Simulation summary

DFT (PBEsol) predicts that a neutral C-site vacancy (V_{C}) (site 1 of 3) in Mo4WC5 (Amm2) (30-atom cell, μi = μi(pure element)) has a formation energy of 2.45 eV.
DFT (PBE) gives a (001) slab of ScS (around 8 Å in thickness) a density of states within about 0.2 eV of the Fermi level of 0.464 states/eV per atom.